Crystal & Case & Functional & Remark & q(Ru) (Hirshfeld, product) [e] \\
\hline
gas-phase oxidative addition Ru(Me-amd)2(CO) + SiH2Cl2 → Ru(Me-amd)2(SiH2Cl)Cl(CO) & Me-amd: N,N'-dimethylacetamidinate & ωB97X-D3(BJ) & a species has a lower, rearranged form; the bond is only partly broken in the product & 0.44 \\